Computed values

- Sn at the Σ13 (510)[001] symmetric tilt grain boundary in bcc Mo, substituting for Mo, 1.32 solute atoms per nm²: PBEsol + Landauer transport (remark: the same calculation in r2SCAN missed its lab check on pure metals' clean boundaries; may not be converged) additional specific resistance due to the solute 0.193 fΩ m², resistance-area product 0.753 fΩ m², average electron reflection coefficient 48.9 %, ballistic Landauer conductance per unit area 0.6496 ×10¹⁵ S/m²
- Cl at a (10-12)[1-210] STGB in hcp Ru, replacing Ru, 2.92 solute atoms per nm²: r2SCAN + Landauer transport (remark: this method missed its lab check on pure metals' clean boundaries; may not be converged) additional specific resistance due to the solute 0.118 fΩ m², resistance-area product 0.662 fΩ m², average electron reflection coefficient 53.5 %, ballistic Landauer conductance per unit area 0.8082 ×10¹⁵ S/m²
- molybdenum at the Σ5 [001](210) symmetrical tilt grain boundary in fcc rhodium, replacing Rh, 6.19 solute atoms per nm²: PBEsol + Landauer transport (remark: the same calculation in r2SCAN missed its lab check on pure metals' clean boundaries; may not be converged) additional specific resistance due to the solute 0.308 fΩ m², resistance-area product 0.625 fΩ m², average electron reflection coefficient 59.4 %, ballistic Landauer conductance per unit area 0.9503 ×10¹⁵ S/m²
- H at the asymmetric 52.2° grain boundary (3 -4 0)/(2 -11 10) (Σ75) in fcc Ir, lowest-energy decoration found, 3.61 solute atoms per nm²: LAK + Landauer transport (remark: the same calculation in r2SCAN missed its lab check on pure metals' clean boundaries) additional specific resistance due to the solute 0.003 fΩ m², resistance-area product 0.618 fΩ m², mean probability of electron backscattering into the (3 -4 0) grain for incidence from that grain 55.5 %, mean probability of electron backscattering into the (2 -11 10) grain for incidence from that grain 54.8 %, ballistic Landauer conductance per unit area 0.8920 ×10¹⁵ S/m²
- Si at the symmetric Σ11 (113)[1-10] tilt GB in face-centered cubic Cu, replacing Cu, 3.14 solute atoms per nm²: PBEsol + Landauer transport (remark: the same calculation in r2SCAN missed its lab check on pure metals' clean boundaries; may not be converged) additional specific resistance due to the solute 0.129 fΩ m², resistance-area product 0.194 fΩ m², average electron reflection coefficient 18.1 %, ballistic Landauer conductance per unit area 0.9311 ×10¹⁵ S/m²
- S substituting for Si at the (131) twin boundary in C54 TiSi2, 2.74 solutes/nm², a < b < c setting: r2SCAN + Landauer transport (remark: this method missed its lab check on pure metals' clean boundaries; may not be converged) additional specific resistance due to the solute 0.22 fΩ m², resistance-area product 2.16 fΩ m², average electron reflection coefficient 57.4 %, ballistic Landauer conductance per unit area 0.2656 ×10¹⁵ S/m²
- substitutional W on Ni sites at the Σ3 (112)[1-10] STGB in CsCl-structured NiAl, 2.49 solutes per nm² of boundary: r2SCAN + Landauer transport (remark: this method missed its lab check on pure metals' clean boundaries; may not be converged) additional specific resistance due to the solute 0.448 fΩ m², resistance-area product 0.739 fΩ m², average electron reflection coefficient 43.6 %, ballistic Landauer conductance per unit area 0.5903 ×10¹⁵ S/m²
- interstitially B-doped Σ9 (221)[1-10] STGB in RuAl (structure type CsCl), 1.25 solutes per nm² of boundary: r2SCAN + Landauer transport (remark: this method missed its lab check on pure metals' clean boundaries; may not be converged) additional specific resistance due to the solute 0.148 fΩ m², resistance-area product 0.998 fΩ m², average electron reflection coefficient 57.9 %, ballistic Landauer conductance per unit area 0.5802 ×10¹⁵ S/m²
- S substituting for Al at the (112)[1-10] symmetric tilt grain boundary in θ-CuAl2, 1.21 solute atoms per nm²: PBEsol + Landauer transport (remark: the same calculation in r2SCAN missed its lab check on pure metals' clean boundaries; may include another fault beside the boundary; a lower structure may exist; may not be converged) additional specific resistance due to the solute 0.156 fΩ m², resistance-area product 0.672 fΩ m², average electron reflection coefficient 40.9 %, ballistic Landauer conductance per unit area 0.6080 ×10¹⁵ S/m²